According to HSE06, TiTaWAl (110) (P4mm, tetragonal) (4.6 Å film) has a theoretical band gap of 0.00 eV.
According to HSE06, RuCrP2 (Pmc2_1, orthorhombic) has a theoretical band gap of 0.00 eV.
According to BEEF-vdW, the (001) surface of CdSn4Te5 (I4/mmm) (15.5 Å film) has a theoretical band gap of 0.00 eV.
At the HSEsol level, Ag5Al (10-10) (P-62m, hexagonal) (4.3 Å film) shows a theoretical band gap of 0.00 eV.
At the PBEsol level, CaZrP (P4/nmm, tetragonal) shows a theoretical band gap of 0.00 eV.
At the HSE06 level, Nb2V2C3 (001) (C2/m, monoclinic) (5.0 Å film) shows a theoretical band gap of 0.00 eV.
At the HSE06 level, the (10-10) surface of Ta2AgAl3 (P63/mmc) (9.0 Å film) shows a theoretical band gap of 0.00 eV.
According to r2SCAN, In2AlSb3 (Pmmn) has a theoretical band gap of 0.00 eV.
According to HSE03, Pt3Ni (11-20) (R-3m, rhombohedral) (8.2 Å film) has a theoretical band gap of 0.00 eV.
At the HSE12 level, Zr4CoPd (P4/mcc, tetragonal) shows a theoretical band gap of 0.00 eV.
At the HSE06 level, a film, in (101) orientation, of CaLa2O2 (about 12 Å thick (on the ordered crystal's own axes)) shows a theoretical band gap of 0.00 eV.
According to HSE06, the (010) surface of HfSn2SiO8 (Immm) (9.8 Å film) has a theoretical band gap of 2.66 eV.